Simulation summary

[DFT (r2SCAN)] CdSe (F-43m), cleavage on the (110) plane, cut between atomic planes 2.17 Å apart, with Cd and Se outermost on both sides: decohesion energy without relaxation at a separation of 1.4 Å beyond the equilibrium interplanar spacing = 0.903 J/m², decohesion energy without relaxation at a separation of 1.9 Å beyond the equilibrium interplanar spacing = 1.072 J/m², decohesion energy without relaxation at a separation of 2.6 Å beyond the equilibrium interplanar spacing = 1.182 J/m², decohesion energy without relaxation at a separation of 3.6 Å beyond the equilibrium interplanar spacing = 1.232 J/m², decohesion energy for complete rigid separation = 1.249 J/m²
[r²SCAN+rVV10] hexagonal MoTe₂ (P6₃/mmc), cleavage fracture on (0001) planes, 2H stacking, split between two tellurium planes initially separated by 3.52 Å: decohesion energy without relaxation at a separation of 0.15 Å beyond the equilibrium interplanar spacing = 0.006 J/m², decohesion energy without relaxation at a separation of 0.3 Å beyond the equilibrium interplanar spacing = 0.020 J/m², decohesion energy without relaxation at a separation of 0.45 Å beyond the equilibrium interplanar spacing = 0.040 J/m², decohesion energy without relaxation at a separation of 0.6 Å beyond the equilibrium interplanar spacing = 0.062 J/m², decohesion energy without relaxation at a separation of 0.74 Å beyond the equilibrium interplanar spacing = 0.084 J/m², decohesion energy without relaxation at a separation of 0.8 Å beyond the equilibrium interplanar spacing = 0.094 J/m²